Simulation summary

ZrTiSi4 in C2/m, 2 + 2 superlattice by GGA-PBEsol -> cell volume per atom 15 Å3/atom